Computed values

1. reduced-density amorphous InGaZnO₄ (ρ = 4.75 g cm⁻³), O atom (bonded to 1 In, 1 Ga and 1 Zn; 3.21 Å from the defect) at an O vacancy (charge +2; the missing O was bonded to 3 In and 1 Ga; nearest metals In at 2.4 Å, In at 2.6 Å, Ga at 2.7 Å, In at 3.0 Å and Zn at 3.6 Å): r2SCAN (remark: not checked against measurements; a learned potential made the glass; the structure isn't a minimum in HSE06; includes a lasting rearrangement of the glass; without the cell's charged background, about 0.2 eV higher per unit of positive charge; with the core hole its sign may differ) initial-state O 1s binding-energy shift (relative to its element's mean in the defect-free film) 0.05 eV, initial-state O 1s binding-energy shift (relative to the same atom without the defect) 0.16 eV